r²SCAN+rVV10 predicts that AuSnSe (Pnma) has a Vzz at the Au nucleus of 15.4 ×10²¹ V/m², an Au quadrupolar asymmetry parameter ηQ of 0.24, a magnitude of CQ(Au) of 204 MHz and a highest Au NQR frequency of 103 MHz.
DFT-r2SCAN gives La12Co5Bi (Immm) a Curie temperature (Tc) of 122 K and a magnon bandwidth W of 386 meV.
r²SCAN+rVV10 predicts that orthorhombic AuSb2 (gold diantimonide) (Cmcm, no. 63) has a Vzz at the Au nucleus of 12.6 ×10²¹ V/m², an Au quadrupolar asymmetry parameter ηQ of 0.38, a magnitude of CQ(Au) of 167 MHz and a highest Au NQR frequency of 85.5 MHz.
DFT-HSE06 gives As vacancy in In3AlAs4 (P-43m) (remark: further charges may be stable) a (3+/+) CTL above the VBM of 0.09 eV, a (3+/+) CTL below the CBM of 0.94 eV, a (+/-) CTL above the VBM of 0.91 eV and a (+/-) CTL below the CBM of 0.12 eV.